* thermal AB-cycle ALD of NiAl (A = Ni(CO)4, B = Al(CH3)3) on Al-terminated NiAl(100), doses: 10 Pa for 2 s then 100 Pa for 10 s, with 5 s purges: a mean-field microkinetic model on r2SCAN+rVV10//rev-vdW-DF2 (worse than guessing on published processes) (remark: this model missed its lab check; growth from the precursor alone may be false; the model has no sink for the precursor's carbon, so any that stays limits growth; saturation is unsure, as dense layers rebuild the surface; the cycles deposit an excess of the co-reactant's metal, with solid C favoured; the co-reactant alone keeps depositing its own metal) net Al growth per cycle (400 °C) 67 atoms/nm², net Ni growth per cycle (400 °C) 0.00 atoms/nm²